compound  space group  functional  atomic volume [A^3/atom]
InSbO4  P2/c  HSE06  12
CCsO4Tl  P-6, #174  r2SCAN  17